{"formula": "BaPd2Sn", "sg": "Pmmn", "xc": "DFT-r2SCAN", "stiffness coefficient c44 [GPa]": 8.3, "stiffness coefficient c55 [GPa]": 13.9, "stiffness coefficient c66 [GPa]": 23.0}